First-principles data

We ran r2SCAN on La5Pt2O12 (lanthanum platinum oxide) (space group C2/m, #12) and found that its surface energy weighted by Wulff facet area fractions is 1.03 J m⁻², its fraction of the Wulff shape covered by the predominant {hkl} family is 41 %, its flatness of the minimum-surface-energy crystal shape is 1.363, its elongation of the crystal's equilibrium form is 1.12, its sphericity of the Wulff shape is 0.90 and its formation energy ΔE_f for a 5 nm crystallite is -2.589 eV per atom. When the (0001) surface of Cr2GeC MAX phase (space group P63/mmc) is calculated with r2SCAN, the γ_surf is 1.78 J m⁻². When the (110) surface of rutile-type WO2 is calculated with r2SCAN, the E_ad of F using r²SCAN is -2.144 eV. When Bi2GeTe4 (space group R3m) is calculated with HSE06+D3, the computed E_g is 0.42 eV. When Bi2GeTe4 (R-3m) is measured, the band gap is 0.2 eV (0 K). When TlTbTe4 (thallium terbium telluride) (space group P4/nbm, #125) is calculated with r2SCAN (remark: 4f levels left out), the computed E_g is 0.25 eV. We ran r2SCAN+rVV10 on Bi12GaO20 (space group I23) and found that its computed E_g is 0.00 eV. When the (101) surface of LaCoSb2 (lanthanum cobalt antimonide) (space group P4/nmm, #129) is calculated with r2SCAN, the E_ad of O using r²SCAN is -1.97 eV, the E_ad of C using r²SCAN is 2.96 eV and the r²SCAN adsorption energy difference ΔE_C* − ΔE_O* is 4.928 eV. When V5Si4 (space group P41212) is calculated with r2SCAN, the ΔH_f is -0.51 eV per atom.